Simulation summary

Within the study of a defect (r2SCAN, against HSE06's band edges), V$_{\mathrm{Bi}}$ in LaBiO$_{3}$ (space group R3c) is found to have a defect formation energy for a midgap Fermi level, minimized over the allowed atomic chemical potentials of -0.23 eV.

Within the study of a defect (r2SCAN, against HSE06's band edges), Pb$_{\mathrm{V}}$ in barium pyrovanadate (Ba$_{2}$V$_{2}$O$_{7}$) (space group P-1) is found to have a defect formation energy for a midgap Fermi level, minimized over the allowed atomic chemical potentials of 3.32 eV.

Within the study of a defect (r2SCAN+rVV10, against HSE06's band edges), H$_{\mathrm{i}}$ in cesium selenide (Cs$_{2}$Se) (space group Pnma) is found to have a defect formation energy for a midgap Fermi level, minimized over the allowed atomic chemical potentials of 1.46 eV.

Within the study of a defect (r2SCAN, against HSE06's band edges), interstitial N in BeSnP2 (space group I-42d) is found to have a defect formation energy for a midgap Fermi level, minimized over the allowed atomic chemical potentials of 3.17 eV and a midgap interstitial formation energy E$_{form}$ relative to the elemental phase of 1.53 eV.

Ni$_{\mathrm{Cu}}$ in Cu$_{3}$VTe$_{3}$Se (space group R3m) was studied in the study of a defect (r2SCAN, against HSE06's band edges), where its defect formation energy for a midgap Fermi level, minimized over the allowed atomic chemical potentials equals 0.39 eV.

Cr on Si's site in CdZnSi2P4 (space group I-4) was studied in the study of a defect (r2SCAN, against HSE06's band edges), where its defect formation energy for a midgap Fermi level, minimized over the allowed atomic chemical potentials equals 1.29 eV and its defect formation energy E$_{f}$ (most stable site, E$_{F}$ at mid-gap, growth conditions favoring the defect) equals 1.29 eV.

Within the study of a defect (r2SCAN, against HSE06's band edges), Zn$_{\mathrm{i}}$ in Ag$_{2}$HgSiTe$_{4}$ (space group I-42m) is found to have a defect formation energy for a midgap Fermi level, minimized over the allowed atomic chemical potentials of 1.42 eV and a midgap interstitial formation energy E$_{form}$ relative to the elemental phase of 0.29 eV.

Within the study of a defect (r2SCAN+rVV10, against HSE06's band edges), Ge$_{\mathrm{Te}}$ in Mg$_{4}$CdTe$_{5}$ (space group P3m1) is found to have a defect formation energy for a midgap Fermi level, minimized over the allowed atomic chemical potentials of 2.20 eV.

Within the study of a defect (r2SCAN, against HSE06's band edges), Cl$_{\mathrm{i}}$ in wurtz-stannite Cu$_{2}$CdSiS$_{4}$ is found to have a defect formation energy for a midgap Fermi level, minimized over the allowed atomic chemical potentials of 3.33 eV and a midgap interstitial formation energy E$_{form}$ relative to the elemental phase of 1.86 eV.

Within the study of a defect (r2SCAN, against HSE06's band edges), Pd$_{\mathrm{i}}$ in AgCuHgGeTe$_{4}$ (space group I-4) is found to have a defect formation energy for a midgap Fermi level, minimized over the allowed atomic chemical potentials of 1.17 eV and a midgap interstitial formation energy E$_{form}$ relative to the elemental phase of 0.30 eV.

Within the study of a defect (r2SCAN, against HSE06's band edges), Fe$_{\mathrm{i}}$ in gallium nitride (GaN) is found to have a defect formation energy for a midgap Fermi level, minimized over the allowed atomic chemical potentials of 4.94 eV and a midgap interstitial formation energy E$_{form}$ relative to the elemental phase of 4.86 eV.

Within the study of a defect (r2SCAN, against HSE06's band edges), O$_{\mathrm{i}}$ in MgHgSi$_{2}$As$_{4}$ (space group I-4) is found to have a defect formation energy for a midgap Fermi level, minimized over the allowed atomic chemical potentials of 2.67 eV and a midgap interstitial formation energy E$_{form}$ relative to the elemental phase of -1.98 eV.

O$_{\mathrm{i}}$ in low clinoenstatite magnesium metasilicate was studied in the study of a defect (r2SCAN, against HSE06's band edges), where its defect formation energy for a midgap Fermi level, minimized over the allowed atomic chemical potentials equals 2.63 eV and its midgap interstitial formation energy E$_{form}$ relative to the elemental phase equals 1.53 eV.

Within the study of a defect (r2SCAN+rVV10, against HSE06's band edges), Li$_{\mathrm{i}}$ in Sn$_{3}$S$_{4}$ (space group C2/m) is found to have a defect formation energy for a midgap Fermi level, minimized over the allowed atomic chemical potentials of -0.26 eV and a midgap interstitial formation energy E$_{form}$ relative to the elemental phase of -2.42 eV.

Within the study of a defect (r2SCAN, against HSE06's band edges, with one trapped carrier's self-interaction removed), Sb$_{\mathrm{Mo}}$ in WMoO$_{6}$ (space group Amm2) is found to have a defect formation energy for a midgap Fermi level, minimized over the allowed atomic chemical potentials of 1.97 eV.

H$_{\mathrm{i}}$ in cristobalite-like germanium diselenide (space group I-42d) was studied in the study of a defect (r2SCAN+rVV10, against HSE06's band edges), where its defect formation energy for a midgap Fermi level, minimized over the allowed atomic chemical potentials equals 1.52 eV.